DFT results

With perturbation theory for the dielectric response (r²SCAN), we obtain for Ag<sub>2</sub>AlSe<sub>4</sub>Tl in I-4 an electronic dielectric constant used for the polaron calculation of 9.61.